DFT results

We ran vdW-DF2 on AgAl<sub>6</sub>MgZn<sub>4</sub> (C2/m) and found that its volume per atom is 18.0 Å3/atom.